Computed values

Within HSE06, a pair made of a substitutional Se impurity and a substitutional B impurity (Se_Si–B_Si) in c-Si (charge 0, spin 1/2, about Cs symmetry, nucleus: Si with 3 Si at 2.34 to 2.35 Å and 1 Se at 2.53 Å, with the most spin, mean of 2 alike) (remark: probably depends on the cell's size; the isotropic part lacks core polarization) is found to have a smallest-magnitude principal value of the ²⁹Si hyperfine tensor of -13.0 MHz, a ²⁹Si hyperfine parameter A2 (principal values ordered by magnitude) of -13.0 MHz and a ²⁹Si HF tensor principal value Aii (largest in magnitude) of -47.7 MHz.
Within HSE06, a pair made of a B-on-C substitution and a B-on-C substitution (B_C–B_C) in zinc-blende CSi (3C polytype, charge -1, spin 1/2, about C2v symmetry, nucleus: Si with 3 C at 1.89 to 1.90 Å and 1 B at 1.92 Å, 1.92 Å from the atom with the most spin, mean of 4 alike) (remark: the isotropic part lacks core polarization) is found to have a smallest-magnitude principal value of the ²⁹Si hyperfine tensor of 13.9 MHz, a ²⁹Si hyperfine parameter A2 (principal values ordered by magnitude) of 14.3 MHz and a ²⁹Si HF tensor principal value Aii (largest in magnitude) of 15.4 MHz.